Computed values

With r2SCAN meta-GGA, we obtain for Hf2Zr2NbC4N [R-3m] a theoretical density of 9.41 g/cm^3, a ΔE vs. competing phases of 4 meV atom⁻¹, a cohesive energy of 7.76 eV per atom and a N(E_F) of 0.22 per eV per atom. With r2SCAN meta-GGA, we obtain for monoclinic Ca11Al14O32 [C2] a theoretical density of 2.56 g/cm^3, a ΔE vs. competing phases of 14 meV atom⁻¹ and a cohesive energy of 6.18 eV per atom. Calculations on rhombohedral TlDy2InSe4 [R-3m] with HSE06 hybrid DFT (remark: 4f levels left out) yield a computed smallest direct gap of 2.25 eV and a computed band gap with SOC of 1.34 eV. With r2SCAN meta-GGA, we obtain for orthorhombic CaSn(010) surface [Cmcm] (remark: on (010), nearest to Ca) a dissociative chemisorption energy of NH3 with fragments on neighbouring sites at the r²SCAN level of -0.67 eV. Calculations on monoclinic Ga8O11F2 [C2/m] with r²SCAN+rVV10 yield a theoretical density of 5.86 g/cm^3, a ΔE vs. competing phases of 46 meV atom⁻¹ and a cohesive energy of 4.89 eV per atom. With HSE06 hybrid DFT, we obtain for LaYI4Br2 [C2] a magnetization M of 0.0 μB/atom. Calculations on tetragonal NaLi2Sc4W3Mo2Co2 [P4/mmm] with GGA-PBEsol yield a theoretical density of 6.99 g/cm^3, a ΔE vs. competing phases of 56 meV atom⁻¹ and a N(E_F) of 0.60 per eV per atom. With r²SCAN+rVV10, we obtain for trigonal Gd2YO3ClF2 [P-3m1] (metal: Li) a reductive stability limit versus lithium metal of 0.24 V and a theoretical Li capacity of the first reduction plateau of 77 mAh/g. With r2SCAN meta-GGA, we obtain for cubic VFeBi [F-43m] a cell volume per atom of 19 Å³/atom. Calculations on CsSc15Zr6B24Sb6N6 [P-62m] with r²SCAN, for its lowest face yield a specific surface energy of 0.26 J/m² and an electron work function of 0.78 eV. With r²SCAN+rVV10, we obtain for cubic indium [P4132] a shear modulus μ of 3 GPa and a Young's modulus of elasticity of 9 GPa. In experiments on In (face-centered tetragonal, I4/mmm), the Young's modulus is 11 GPa (298 K). In experiments on In (face-centred tetragonal, I4/mmm), the shear modulus is 3.73 GPa. Calculations on Al26O38(O2) [C2/m] with HSE06 hybrid DFT yield a computed smallest direct gap of 4.87 eV. Calculations on trigonal Mg12Zn7Al2 [P3] with r2SCAN meta-GGA yield a theoretical density of 3.44 g/cm^3, a ΔE vs. competing phases of 29 meV atom⁻¹, a cohesive energy of 1.87 eV per atom and a N(E_F) of 0.30 per eV per atom. With DD-r²SCANH with spin-orbit coupling, we obtain for UO3 [Pm-3m] a DD-r2SCANH minimum direct gap minus fundamental gap of 0.63 eV. Calculations on B on Si's site in Ca12Ga8Al3Si12AsN36 [P1] with the study of a defect (r²SCAN, against HSE06's band edges) yield a dopant E_form (mid-gap Fermi level) of 0.37 eV. With r2SCAN meta-GGA, we obtain for H_i in tetragonal Co2Be3Si [P4mm] a binding energy (BE) of one additional H atom of -0.31 eV, a volume change on inserting one H atom of 3.0 Å³ and a change in total magnetic moment of the cell on adding one H atom of 0.76 Bohr magnetons.